First-principles data

a mean-field microkinetic model on optB88-vdW//rev-vdW-DF2 (worse than guessing on published processes) run on thermal ALD of Ru on Ru(0001) from RuF5, then Zn(C2H5)2, doses: 10 Pa for 2 s then 100 Pa for 10 s, with 5 s purges (remark: this model missed its lab check; no growth of Ru, with solid C favoured; that may be false, as this functional puts deposition too far uphill; the outcome rests on a by-product's vapour pressure, which is very unsure; the cycles swing, perhaps falsely, and their mean is taken) finished: net Ru GPC at 300 °C = 0.035 atoms/nm²